First-principles data

orthorhombic MgCdZn<sub>3</sub>Se<sub>5</sub> (magnesium cadmium zinc selenide) (space group Imm2, orthorhombic) by LDA → calculated minimum vertical band gap 0.961 eV